## Ti–Au pair (neutral atoms, isolated), lowest-energy state found, classical scattering from the repulsive branch, as a function of c.m. collision energy
scalar-relativistic MP2 results
remark: not checked against measurements
momentum transfer cross-section σmt at a collision energy of 100 eV: 4.32 Å²

## Ga–Zr pair (neutral atoms, isolated), lowest-energy state found, classical scattering from the repulsive branch, as a function of c.m. collision energy
scalar-relativistic r2SCAN results
remark: not checked against measurements
momentum transfer cross-section σmt at a collision energy of 100 eV: 4.26 Å²
momentum transfer cross-section σmt at a collision energy of 300 eV: 2.61 Å²
momentum transfer cross-section σmt at a collision energy of 1000 eV: 1.42 Å²
momentum transfer cross-section σmt at a collision energy of 3000 eV: 0.760 Å²

## F–I pair (neutral atoms, isolated), lowest-energy state found, classical scattering from the repulsive branch, as a function of c.m. collision energy
scalar-relativistic ωB97M-V results
remark: not checked against measurements
momentum transfer cross-section σmt at a collision energy of 100 eV: 3.25 Å²
momentum transfer cross-section σmt at a collision energy of 300 eV: 2.01 Å²
momentum transfer cross-section σmt at a collision energy of 1000 eV: 0.980 Å²
momentum transfer cross-section σmt at a collision energy of 3000 eV: 0.455 Å²

## Mg–Sr pair (neutral atoms, isolated), lowest-energy state found, classical scattering from the repulsive branch, as a function of c.m. collision energy
scalar-relativistic LDA results
remark: not checked against measurements
momentum transfer cross-section σmt at a collision energy of 100 eV: 3.76 Å²
momentum transfer cross-section σmt at a collision energy of 300 eV: 2.01 Å²
momentum transfer cross-section σmt at a collision energy of 1000 eV: 0.978 Å²
momentum transfer cross-section σmt at a collision energy of 3000 eV: 0.447 Å²

## Mn–Rh pair (neutral atoms, isolated), lowest-energy state found, classical scattering from the repulsive branch, as a function of c.m. collision energy
scalar-relativistic ωB97M-V results
remark: not checked against measurements
momentum transfer cross-section σmt at a collision energy of 100 eV: 3.69 Å²
momentum transfer cross-section σmt at a collision energy of 300 eV: 2.38 Å²
momentum transfer cross-section σmt at a collision energy of 1000 eV: 1.36 Å²
momentum transfer cross-section σmt at a collision energy of 3000 eV: 0.727 Å²

## an isolated pair of neutral H and Sn atoms, lowest electronic state found, classical scattering by the repulsive part of the potential, by centre-of-mass energy
scalar-relativistic CCSD(T) results
remark: not checked against measurements
momentum transfer cross-section σmt at a collision energy of 100 eV: 1.14 Å²
momentum transfer cross-section σmt at a collision energy of 300 eV: 0.539 Å²
momentum transfer cross-section σmt at a collision energy of 1000 eV: 0.200 Å²
momentum transfer cross-section σmt at a collision energy of 3000 eV: 0.0640 Å²

## Ar–Hg pair (neutral atoms, isolated), lowest-energy state found, classical scattering from the repulsive branch, as a function of c.m. collision energy
scalar-relativistic r2SCAN results
remark: not checked against measurements
momentum transfer cross-section σmt at a collision energy of 100 eV: 4.59 Å²
momentum transfer cross-section σmt at a collision energy of 300 eV: 2.79 Å²
momentum transfer cross-section σmt at a collision energy of 1000 eV: 1.52 Å²
momentum transfer cross-section σmt at a collision energy of 3000 eV: 0.783 Å²

## S–Pt pair (neutral atoms, isolated), lowest-energy state found, classical scattering from the repulsive branch, as a function of c.m. collision energy
scalar-relativistic LDA results
remark: not checked against measurements
momentum transfer cross-section σmt at a collision energy of 100 eV: 3.91 Å²
momentum transfer cross-section σmt at a collision energy of 300 eV: 2.54 Å²
momentum transfer cross-section σmt at a collision energy of 1000 eV: 1.38 Å²
momentum transfer cross-section σmt at a collision energy of 3000 eV: 0.710 Å²

## Zn–Cd pair (neutral atoms, isolated), lowest-energy state found, classical scattering from the repulsive branch, as a function of c.m. collision energy
scalar-relativistic r2SCAN results
remark: not checked against measurements
momentum transfer cross-section σmt at a collision energy of 100 eV: 4.43 Å²
momentum transfer cross-section σmt at a collision energy of 300 eV: 2.81 Å²
momentum transfer cross-section σmt at a collision energy of 1000 eV: 1.51 Å²
momentum transfer cross-section σmt at a collision energy of 3000 eV: 0.808 Å²

## B–As pair (neutral atoms, isolated), lowest-energy state found, classical scattering from the repulsive branch, as a function of c.m. collision energy
scalar-relativistic PBE0 results
remark: not checked against measurements
momentum transfer cross-section σmt at a collision energy of 100 eV: 2.12 Å²
momentum transfer cross-section σmt at a collision energy of 300 eV: 1.13 Å²
momentum transfer cross-section σmt at a collision energy of 1000 eV: 0.516 Å²
momentum transfer cross-section σmt at a collision energy of 3000 eV: 0.206 Å²

## Zn–Re pair (neutral atoms, isolated), lowest-energy state found, classical scattering from the repulsive branch, as a function of c.m. collision energy
scalar-relativistic r2SCAN results
remark: not checked against measurements
momentum transfer cross-section σmt at a collision energy of 100 eV: 4.40 Å²
momentum transfer cross-section σmt at a collision energy of 300 eV: 2.82 Å²
momentum transfer cross-section σmt at a collision energy of 1000 eV: 1.62 Å²
momentum transfer cross-section σmt at a collision energy of 3000 eV: 0.916 Å²

## an isolated pair of neutral Xe atoms, lowest electronic state found, classical scattering by the repulsive part of the potential, by centre-of-mass energy
scalar-relativistic PBE0 results
remark: the same calculation in r2SCAN missed its lab check on noble gases' repulsion below 80 eV
momentum transfer cross-section σmt at a collision energy of 100 eV: 7.04 Å²
momentum transfer cross-section σmt at a collision energy of 300 eV: 4.15 Å²
momentum transfer cross-section σmt at a collision energy of 1000 eV: 2.22 Å²
momentum transfer cross-section σmt at a collision energy of 3000 eV: 1.16 Å²

## F–V pair (neutral atoms, isolated), lowest-energy state found, classical scattering from the repulsive branch, as a function of c.m. collision energy
scalar-relativistic Hartree-Fock results
remark: not checked against measurements
momentum transfer cross-section σmt at a collision energy of 100 eV: 2.20 Å²
momentum transfer cross-section σmt at a collision energy of 300 eV: 1.25 Å²
momentum transfer cross-section σmt at a collision energy of 1000 eV: 0.619 Å²
momentum transfer cross-section σmt at a collision energy of 3000 eV: 0.261 Å²

## Sr–Ru pair (neutral atoms, isolated), lowest-energy state found, classical scattering from the repulsive branch, as a function of c.m. collision energy
scalar-relativistic CCSD(T) results
remark: not checked against measurements
momentum transfer cross-section σmt at a collision energy of 100 eV: 4.55 Å²
momentum transfer cross-section σmt at a collision energy of 300 eV: 3.01 Å²
momentum transfer cross-section σmt at a collision energy of 1000 eV: 1.71 Å²
momentum transfer cross-section σmt at a collision energy of 3000 eV: 0.888 Å²

## an isolated pair of neutral F and Bi atoms, lowest electronic state found, classical scattering by the repulsive part of the potential, by centre-of-mass energy
scalar-relativistic LDA results
remark: not checked against measurements
momentum transfer cross-section σmt at a collision energy of 100 eV: 3.50 Å²
momentum transfer cross-section σmt at a collision energy of 300 eV: 2.15 Å²
momentum transfer cross-section σmt at a collision energy of 1000 eV: 1.10 Å²
momentum transfer cross-section σmt at a collision energy of 3000 eV: 0.540 Å²

## H–Te pair (neutral atoms, isolated), lowest-energy state found, classical scattering from the repulsive branch, as a function of c.m. collision energy
scalar-relativistic ωB97M-V results
remark: not checked against measurements
momentum transfer cross-section σmt at a collision energy of 100 eV: 1.21 Å²
momentum transfer cross-section σmt at a collision energy of 300 eV: 0.560 Å²
momentum transfer cross-section σmt at a collision energy of 1000 eV: 0.207 Å²
momentum transfer cross-section σmt at a collision energy of 3000 eV: 0.0668 Å²

## N–P pair (neutral atoms, isolated), lowest-energy state found, classical scattering from the repulsive branch, as a function of c.m. collision energy
scalar-relativistic CCSD(T) results
remark: not checked against measurements
momentum transfer cross-section σmt at a collision energy of 100 eV: 2.01 Å²
momentum transfer cross-section σmt at a collision energy of 300 eV: 1.04 Å²
momentum transfer cross-section σmt at a collision energy of 1000 eV: 0.429 Å²
momentum transfer cross-section σmt at a collision energy of 3000 eV: 0.165 Å²

## N–Br pair (neutral atoms, isolated), lowest-energy state found, classical scattering from the repulsive branch, as a function of c.m. collision energy
scalar-relativistic CCSD(T) results
remark: not checked against measurements
momentum transfer cross-section σmt at a collision energy of 100 eV: 2.52 Å²
momentum transfer cross-section σmt at a collision energy of 300 eV: 1.47 Å²

## Cl–Os pair (neutral atoms, isolated), lowest-energy state found, classical scattering from the repulsive branch, as a function of c.m. collision energy
scalar-relativistic CCSD(T) results
remark: not checked against measurements
momentum transfer cross-section σmt at a collision energy of 100 eV: 4.05 Å²
momentum transfer cross-section σmt at a collision energy of 300 eV: 2.58 Å²

## H–Re pair (neutral atoms, isolated), lowest-energy state found, classical scattering from the repulsive branch, as a function of c.m. collision energy
scalar-relativistic MP2 results
remark: not checked against measurements
momentum transfer cross-section σmt at a collision energy of 100 eV: 1.19 Å²
momentum transfer cross-section σmt at a collision energy of 300 eV: 0.585 Å²
momentum transfer cross-section σmt at a collision energy of 1000 eV: 0.227 Å²
momentum transfer cross-section σmt at a collision energy of 3000 eV: 0.0841 Å²

## Fe–Bi pair (neutral atoms, isolated), lowest-energy state found, classical scattering from the repulsive branch, as a function of c.m. collision energy
scalar-relativistic ωB97M-V results
remark: not checked against measurements
momentum transfer cross-section σmt at a collision energy of 100 eV: 4.87 Å²
momentum transfer cross-section σmt at a collision energy of 300 eV: 3.07 Å²
momentum transfer cross-section σmt at a collision energy of 1000 eV: 1.69 Å²
momentum transfer cross-section σmt at a collision energy of 3000 eV: 0.927 Å²

## an isolated pair of neutral Si and Tl atoms, lowest electronic state found, classical scattering by the repulsive part of the potential, by centre-of-mass energy
scalar-relativistic LDA results
remark: not checked against measurements
momentum transfer cross-section σmt at a collision energy of 100 eV: 4.13 Å²
momentum transfer cross-section σmt at a collision energy of 300 eV: 2.58 Å²
momentum transfer cross-section σmt at a collision energy of 1000 eV: 1.36 Å²
momentum transfer cross-section σmt at a collision energy of 3000 eV: 0.686 Å²

## Te–Xe pair (neutral atoms, isolated), lowest-energy state found, classical scattering from the repulsive branch, as a function of c.m. collision energy
scalar-relativistic CCSD(T) results
remark: not checked against measurements
momentum transfer cross-section σmt at a collision energy of 100 eV: 6.35 Å²
momentum transfer cross-section σmt at a collision energy of 300 eV: 3.94 Å²

## C–Te pair (neutral atoms, isolated), lowest-energy state found, classical scattering from the repulsive branch, as a function of c.m. collision energy
scalar-relativistic ωB97M-V results
remark: not checked against measurements
momentum transfer cross-section σmt at a collision energy of 100 eV: 2.99 Å²
momentum transfer cross-section σmt at a collision energy of 300 eV: 1.68 Å²
momentum transfer cross-section σmt at a collision energy of 1000 eV: 0.791 Å²
momentum transfer cross-section σmt at a collision energy of 3000 eV: 0.341 Å²

## B–P pair (neutral atoms, isolated), lowest-energy state found, classical scattering from the repulsive branch, as a function of c.m. collision energy
scalar-relativistic MP2 results
remark: not checked against measurements; less sure, as one determinant describes the pair poorly
momentum transfer cross-section σmt at a collision energy of 3000 eV: 0.122 Å²

## O–Pd pair (neutral atoms, isolated), lowest-energy state found, classical scattering from the repulsive branch, as a function of c.m. collision energy
scalar-relativistic LDA results
remark: not checked against measurements
momentum transfer cross-section σmt at a collision energy of 100 eV: 2.59 Å²
momentum transfer cross-section σmt at a collision energy of 300 eV: 1.58 Å²
momentum transfer cross-section σmt at a collision energy of 1000 eV: 0.824 Å²
momentum transfer cross-section σmt at a collision energy of 3000 eV: 0.378 Å²

## an isolated pair of neutral Rb and I atoms, lowest electronic state found, classical scattering by the repulsive part of the potential, by centre-of-mass energy
scalar-relativistic LDA results
remark: not checked against measurements
momentum transfer cross-section σmt at a collision energy of 100 eV: 5.78 Å²
momentum transfer cross-section σmt at a collision energy of 300 eV: 3.48 Å²
momentum transfer cross-section σmt at a collision energy of 1000 eV: 1.86 Å²
momentum transfer cross-section σmt at a collision energy of 3000 eV: 0.979 Å²

## Y–Ta pair (neutral atoms, isolated), lowest-energy state found, classical scattering from the repulsive branch, as a function of c.m. collision energy
scalar-relativistic CCSD(T) results
remark: not checked against measurements
momentum transfer cross-section σmt at a collision energy of 100 eV: 4.97 Å²
momentum transfer cross-section σmt at a collision energy of 300 eV: 3.23 Å²
momentum transfer cross-section σmt at a collision energy of 1000 eV: 1.85 Å²
momentum transfer cross-section σmt at a collision energy of 3000 eV: 1.03 Å²

## La–W pair (neutral atoms, isolated), lowest-energy state found, classical scattering from the repulsive branch, as a function of c.m. collision energy
scalar-relativistic r2SCAN results
remark: not checked against measurements
momentum transfer cross-section σmt at a collision energy of 100 eV: 5.48 Å²
momentum transfer cross-section σmt at a collision energy of 300 eV: 3.69 Å²
momentum transfer cross-section σmt at a collision energy of 1000 eV: 2.17 Å²
momentum transfer cross-section σmt at a collision energy of 3000 eV: 1.23 Å²

## Si–Ga pair (neutral atoms, isolated), lowest-energy state found, classical scattering from the repulsive branch, as a function of c.m. collision energy
scalar-relativistic r2SCAN results
remark: not checked against measurements
momentum transfer cross-section σmt at a collision energy of 100 eV: 3.06 Å²
momentum transfer cross-section σmt at a collision energy of 300 eV: 1.80 Å²
momentum transfer cross-section σmt at a collision energy of 1000 eV: 0.920 Å²
momentum transfer cross-section σmt at a collision energy of 3000 eV: 0.426 Å²

## Cl–Rh pair (neutral atoms, isolated), lowest-energy state found, classical scattering from the repulsive branch, as a function of c.m. collision energy
scalar-relativistic PBE0 results
remark: not checked against measurements
momentum transfer cross-section σmt at a collision energy of 100 eV: 3.69 Å²
momentum transfer cross-section σmt at a collision energy of 300 eV: 2.34 Å²
momentum transfer cross-section σmt at a collision energy of 1000 eV: 1.25 Å²
momentum transfer cross-section σmt at a collision energy of 3000 eV: 0.608 Å²

## Mg–As pair (neutral atoms, isolated), lowest-energy state found, classical scattering from the repulsive branch, as a function of c.m. collision energy
scalar-relativistic Hartree-Fock results
remark: not checked against measurements
momentum transfer cross-section σmt at a collision energy of 100 eV: 3.12 Å²
momentum transfer cross-section σmt at a collision energy of 300 eV: 1.79 Å²
momentum transfer cross-section σmt at a collision energy of 1000 eV: 0.888 Å²
momentum transfer cross-section σmt at a collision energy of 3000 eV: 0.405 Å²